Simulation summary

r²SCAN gives the (1 1 0) surface plane of Y3MgZn4 in P4/mmm an Ead (intact H2O, r2SCAN) of -0.95 eV.